Simulation summary

Task: estimate the PBEsol+DMFT result for Hf3Fe2Cu (P4/mmm).
Answer: theoretical energy gap 0.0 eV